Computed values

formula	space group	method	lattice constant a [Å]	lattice constant c [Å]	density [g/cm³]	mean distance to the nearest neighbour [Å]	shortest distance from S to its first shell of neighbours [Å]	longest distance from S to its first shell of neighbours [Å]	measured
K1 S2 Y1	R$\bar{3}$m, no. 166	PBEsol	3.991	21.71	3.196	2.839	2.736	2.736	a = 4.022 Å (α-NaFeO2 type, X-ray diffraction)